{"formula": "perovskite CaTiO3 with 3 Ca replaced by La and 3 Ti by Al in a supercell of 8 formula units", "case": "space group P1, single quasi-random configuration, relaxed stress-free cell, referred to pseudocubic axes a ≤ b ≤ c", "xc": "PBEsol on r²SCAN+rVV10 geometries", "remark": "this method missed its lab check", "optical permittivity along a": 5.49, "optical permittivity along b": 5.55, "optical permittivity along c": 5.37}
{"formula": "TiO2 (anatase, 8 f.u.) with Zn on 1 of the Ti sites and F on 2 of the O sites", "case": "most stable ordering identified (P-42m), optimized at zero stress, undistorted anatase axes labeled so that a ≤ b", "xc": "PBEsol", "remark": "the same calculation in PBEsol on the r2SCAN+rVV10 structure missed its lab check", "optical permittivity along a": 5.88, "optical permittivity along b": 5.88, "optical permittivity along c": 5.83}
{"formula": "CaZrO3 perovskite", "case": "(001) layer biaxially strained by -1%, P21/m space group, pseudocubic a axis no longer than b", "xc": "LDA", "remark": "the same calculation in PBEsol on the r2SCAN+rVV10 structure missed its lab check", "optical permittivity along a": 4.72, "optical permittivity along b": 4.62, "optical permittivity along c": 4.73}
{"formula": "perovskite SrTiO3 with 2 La substituting for Sr and 1 Sr vacancy per 4 formula units", "case": "lowest arrangement found, stress-free, space group Amm2, pseudocubic axes a ≤ b ≤ c", "xc": "PBEsol", "remark": "the same calculation in PBEsol on the r2SCAN+rVV10 structure missed its lab check", "optical permittivity along a": 6.38, "optical permittivity along b": 6.35, "optical permittivity along c": 6.32}
{"formula": "perovskite SrHfO3 with 1 Mg and 2 Nb both substituting for Hf per 8 formula units", "case": "lowest-energy configuration found, zero stress, space group P-1, pseudocubic axes with a ≤ b ≤ c", "xc": "PBEsol", "remark": "the same calculation in PBEsol on the r2SCAN+rVV10 structure missed its lab check", "optical permittivity along a": 4.61, "optical permittivity along b": 4.57, "optical permittivity along c": 4.59}
{"formula": "Al-doped, O-deficient anatase TiO2 (4 Al_Ti + 2 V_O in 12 f.u.)", "case": "most stable ordering identified (C2/c), optimized at zero stress, undistorted anatase axes labeled so that a ≤ b", "xc": "PBEsol on r²SCAN+rVV10 geometries", "remark": "this method missed its lab check", "optical permittivity along a": 4.79, "optical permittivity along b": 4.68, "optical permittivity along c": 4.99}
{"formula": "perovskite SrHfO3:Ca (4 Ca_Sr per 8 f.u.)", "case": "one quasi-random atomic arrangement, vanishing stress tensor, symmetry Pm, pseudo-cubic axes a, b, c from shortest to longest", "xc": "PBEsol on r²SCAN+rVV10 geometries", "remark": "this method missed its lab check", "optical permittivity along a": 4.41, "optical permittivity along b": 4.44, "optical permittivity along c": 4.47}
{"formula": "rutile polymorph of TiO2", "case": "film orientation: (111), imposed fraction of misfit to MoO2: 50%, space group: C2/c, axes: ideal rutile with a ≤ b", "xc": "PBEsol on r²SCAN+rVV10 geometries", "remark": "this method missed its lab check", "optical permittivity along a": 6.87, "optical permittivity along b": 6.87, "optical permittivity along c": 8.55}
{"formula": "MgO in the B1 (NaCl) phase", "case": "(111) film clamped to the lattice of NbN, space group R-3m, pseudocubic axes a ≤ b ≤ c", "xc": "PBEsol", "remark": "the same calculation in PBEsol on the r2SCAN+rVV10 structure missed its lab check", "optical permittivity along a": 3.28, "optical permittivity along b": 3.28, "optical permittivity along c": 3.28}
{"formula": "perovskite SrHfO3:Si (1 Si_Hf per 8 f.u.)", "case": "R-3, stress-free, axes apc ≤ bpc ≤ cpc", "xc": "PBEsol on r²SCAN+rVV10 geometries", "remark": "this method missed its lab check", "optical permittivity along a": 4.42, "optical permittivity along b": 4.42, "optical permittivity along c": 4.42}
{"formula": "rocksalt MgO with 4 Mg replaced by Ba in a supercell of 16 formula units", "case": "space group P1, single quasi-random configuration, relaxed stress-free cell, referred to pseudocubic axes a ≤ b ≤ c", "xc": "PBEsol on r²SCAN+rVV10 geometries", "remark": "this method missed its lab check; the rock-salt cell is probably only metastable; the rock-salt cell is partly reconstructed", "optical permittivity along a": 3.73, "optical permittivity along b": 3.84, "optical permittivity along c": 3.72}
{"formula": "anatase TiO2 with 4 Al for Ti and 4 Sb for Ti in 8 formula units", "case": "lowest arrangement found, stress-free, space group P2/c, the ideal anatase cell's axes a ≤ b", "xc": "LDA", "remark": "the same calculation in PBEsol on the r2SCAN+rVV10 structure missed its lab check", "optical permittivity along a": 3.61, "optical permittivity along b": 3.61, "optical permittivity along c": 3.76}
{"formula": "rutile-structured TiO2 with 2 strontium substituted for titanium and 2 missing oxygen atoms per 8 formula units", "case": "space group P1, lowest-energy configuration sampled, fully relaxed at zero pressure, a ≤ b in the parent rutile frame", "xc": "LDA", "remark": "the same calculation in PBEsol on the r2SCAN+rVV10 structure missed its lab check; the rutile cell is probably only metastable; the rutile cell is partly reconstructed; functionals give different forms of the rutile cell", "optical permittivity along a": 4.70, "optical permittivity along b": 5.05, "optical permittivity along c": 5.21}
{"formula": "Sb/N co-substituted rutile TiO2 (2 Ti-site Sb and 2 O-site N per 8 f.u.)", "case": "stress-free Imm2 phase, lowest-energy configuration sampled, parent rutile axes ordered a ≤ b", "xc": "LDA", "remark": "the same calculation in PBEsol on the r2SCAN+rVV10 structure missed its lab check", "optical permittivity along a": 7.03, "optical permittivity along b": 7.03, "optical permittivity along c": 8.24}
{"formula": "rutile polymorph of TiO2", "case": "(111) film at -2% biaxial strain, space group Cm, the ideal rutile cell's axes a ≤ b", "xc": "PBEsol", "remark": "the same calculation in PBEsol on the r2SCAN+rVV10 structure missed its lab check; its symmetry isn't settled", "optical permittivity along a": 7.45, "optical permittivity along b": 7.45, "optical permittivity along c": 8.69}
{"formula": "TiO2 (anatase, 8 f.u.) with Ta on 1 of the Ti sites and N on 1 of the O sites", "case": "most stable of the configurations considered, cell and ions relaxed without stress, Cm (No. 8), a ≤ b along the ideal anatase axes", "xc": "LDA", "remark": "the same calculation in PBEsol on the r2SCAN+rVV10 structure missed its lab check", "optical permittivity along a": 6.75, "optical permittivity along b": 7.40, "optical permittivity along c": 6.38}
{"formula": "Ba2HfO4 member of the Ruddlesden-Popper homologous series", "case": "(001) film, -2% epitaxial strain, I4/mmm phase, ideal RP cell axes, a ≤ b", "xc": "PBEsol on r²SCAN+rVV10 geometries", "remark": "this method missed its lab check", "optical permittivity along a": 4.45, "optical permittivity along b": 4.45, "optical permittivity along c": 4.50}
{"formula": "SrHfO3 perovskite", "case": "(001) layer biaxially strained by -2%, P21/m space group, pseudocubic a axis no longer than b", "xc": "PBEsol", "remark": "the same calculation in PBEsol on the r2SCAN+rVV10 structure missed its lab check", "optical permittivity along a": 4.44, "optical permittivity along b": 4.42, "optical permittivity along c": 4.49}
{"formula": "12-formula-unit anatase TiO2 cell containing 2 Al_Ti and 1 oxygen vacancy (V_O)", "case": "most stable ordering identified (C2/m), optimized at zero stress, undistorted anatase axes labeled so that a ≤ b", "xc": "PBEsol on r²SCAN+rVV10 geometries", "remark": "this method missed its lab check", "optical permittivity along a": 5.83, "optical permittivity along b": 5.62, "optical permittivity along c": 5.61}
{"formula": "perovskite SrTiO3:Zr (1 Zr_Ti per 8 f.u.)", "case": "stress-free, space group R3, pseudocubic axes a ≤ b ≤ c", "xc": "PBEsol", "remark": "the same calculation in PBEsol on the r2SCAN+rVV10 structure missed its lab check", "optical permittivity along a": 5.76, "optical permittivity along b": 5.76, "optical permittivity along c": 5.76}
{"formula": "oxygen-deficient Al-doped rutile TiO2 (2 Ti-site Al and 1 O vacancy in 16 f.u.)", "case": "lowest-energy arrangement considered, +2% biaxial epitaxial strain, (100) film, SG P1, axes as in ideal rutile", "xc": "PBEsol", "remark": "the same calculation in PBEsol on the r2SCAN+rVV10 structure missed its lab check; the rutile cell can't hold a distortion that may lower it", "optical permittivity along a": 6.02, "optical permittivity along b": 6.26, "optical permittivity along c": 7.30}
{"formula": "anatase-phase TiO2 in which 1 Be and 2 Sb replace Ti atoms in a cell of 8 formula units", "case": "most stable configuration found, fully relaxed cell, P1 symmetry, ideal anatase axes with a ≤ b", "xc": "PBEsol on r²SCAN+rVV10 geometries", "remark": "this method missed its lab check", "optical permittivity along a": 5.31, "optical permittivity along b": 5.39, "optical permittivity along c": 5.16}
{"formula": "anatase TiO2 co-doped with 2 Sc substituting for Ti and 2 interstitial H per 8 formula units", "case": "most stable ordering identified (P-1), optimized at zero stress, undistorted anatase axes labeled so that a ≤ b", "xc": "LDA", "remark": "the same calculation in PBEsol on the r2SCAN+rVV10 structure missed its lab check", "optical permittivity along a": 6.27, "optical permittivity along b": 5.61, "optical permittivity along c": 5.23}
{"formula": "Ca2HfO4 member of the Ruddlesden-Popper homologous series", "case": "Pbca phase, (001) film at a biaxial misfit strain of -2%, ideal RP parent-cell axes with a ≤ b", "xc": "PBEsol", "remark": "the same calculation in PBEsol on the r2SCAN+rVV10 structure missed its lab check", "optical permittivity along a": 4.08, "optical permittivity along b": 4.08, "optical permittivity along c": 4.02}
{"formula": "perovskite SrTiO3/SrSnO3 (001) superlattice", "case": "P1 structure at zero stress, 1 + 1 cation planes per period, a ≤ b (pseudocubic)", "xc": "PBEsol", "remark": "the same calculation in PBEsol on the r2SCAN+rVV10 structure missed its lab check; its symmetry isn't settled", "optical permittivity along a": 5.06, "optical permittivity along b": 5.09, "optical permittivity along c": 5.04}
{"formula": "TiO2 anatase", "case": "(001) film clamped to the lattice of SrVO3, space group I41/amd, the ideal anatase cell's axes a ≤ b", "xc": "PBEsol on r²SCAN+rVV10 geometries", "remark": "this method missed its lab check", "optical permittivity along a": 6.89, "optical permittivity along b": 6.89, "optical permittivity along c": 6.37}
{"formula": "BaTiO3 perovskite", "case": "(001) film clamped to the lattice of SrMoO3, space group Cm, pseudocubic axes a ≤ b", "xc": "PBEsol", "remark": "the same calculation in PBEsol on the r2SCAN+rVV10 structure missed its lab check", "optical permittivity along a": 6.24, "optical permittivity along b": 6.24, "optical permittivity along c": 5.72}
{"formula": "perovskite SrTiO3 with 1 N and 1 F both substituting for O per 8 formula units", "case": "most stable configuration found, fully relaxed, P1 symmetry, pseudocubic a ≤ b ≤ c", "xc": "PBEsol", "remark": "the same calculation in PBEsol on the r2SCAN+rVV10 structure missed its lab check; its symmetry isn't settled", "optical permittivity along a": 6.16, "optical permittivity along b": 6.13, "optical permittivity along c": 5.93}
{"formula": "TiO2:Ge (rutile, 7 Ge_Ti in 8 f.u.)", "case": "one quasi-random cell, stress-free, space group Immm, the ideal rutile cell's axes a ≤ b", "xc": "LDA", "remark": "the same calculation in PBEsol on the r2SCAN+rVV10 structure missed its lab check", "optical permittivity along a": 4.52, "optical permittivity along b": 4.52, "optical permittivity along c": 4.99}
{"formula": "oxygen-deficient Al-doped rutile TiO2 (2 Ti-site Al and 1 O vacancy in 8 f.u.)", "case": "lowest-energy arrangement considered, +2% biaxial epitaxial strain, (101) film, SG P1, axes as in ideal rutile", "xc": "PBEsol", "remark": "the same calculation in PBEsol on the r2SCAN+rVV10 structure missed its lab check", "optical permittivity along a": 5.32, "optical permittivity along b": 5.37, "optical permittivity along c": 6.41}
{"formula": "SrTiO3 perovskite", "case": "(001) layer biaxially strained by -2%, I4cm space group, pseudocubic a axis no longer than b", "xc": "PBEsol on r²SCAN+rVV10 geometries", "remark": "this method missed its lab check", "optical permittivity along a": 6.23, "optical permittivity along b": 6.23, "optical permittivity along c": 5.75}
{"formula": "perovskite SrTiO3 with 1 Ba for Sr in 4 formula units", "case": "(001) film clamped to the lattice of SrRuO3, space group Pm, pseudocubic axes a ≤ b", "xc": "PBEsol on r²SCAN+rVV10 geometries", "remark": "this method missed its lab check; for one orientation of the dopants", "optical permittivity along a": 6.33, "optical permittivity along b": 6.33, "optical permittivity along c": 6.05}